Computed values

crystal & system & method & remark & ⁷¹Ga quadrupole coupling constant (C_Q) [MHz] & asymmetry parameter of the nuclear quadrupole interaction \\
\hline
non-crystalline Ga-Zn oxide of metal composition Ga:Zn = 5:1 & Ga atom (bonded to 4 O; 2.78 Å from the defect) at an O vacancy (charge +2; the missing O was bonded to 3 Ga; nearest metals Ga at 1.9 Å, Ga at 2.8 Å, Ga at 2.9 Å, Ga at 3.1 Å and Ga at 3.6 Å) & DFT-r2SCAN & such values missed their lab check; a learned potential made the glass; includes a lasting rearrangement of the glass & 26.4 & 0.32 \\
non-crystalline Ga-Zn oxide of metal composition Ga:Zn = 2:1 & Ga atom (bonded to 5 O; to 4 O without the defect; 3.34 Å from the defect) at an O vacancy (charge 0; the missing O was bonded to 2 Ga and 1 Zn; nearest metals Zn at 1.5 Å, Ga at 1.6 Å, Ga at 1.8 Å, Ga at 3.1 Å and Ga at 3.3 Å) & DFT-r2SCAN & such values missed their lab check; a learned potential made the glass & -13.8 & 0.35 \\
amorphous In-Ga oxide (In:Ga = 1:5) & Ga atom (bonded to 4 O; 3.05 Å from the defect) at an O vacancy (charge +2; the missing O was bonded to 1 In and 2 Ga; nearest metals Ga at 2.1 Å, In at 2.3 Å, Ga at 3.1 Å, Ga at 3.5 Å and In at 3.6 Å) & DFT-r2SCAN & such values missed their lab check; a learned potential made the glass & -31.6 & 0.77 \\